Simulation summary

amorphous Ga-Zn-O with Ga:Zn = 1:1, O vacancy (charge +1; the missing O was bonded to 2 Ga and 2 Zn; nearest metals Ga at 1.7 Å, Zn at 2.0 Å, Ga at 2.5 Å, Zn at 2.7 Å and Zn at 2.9 Å); HSE06 (remark: not checked against measurements; a learned potential made the glass); E(q) − [E(q+1) + E(q−1)]/2 (positive means charge state q is never stable) 0.55 eV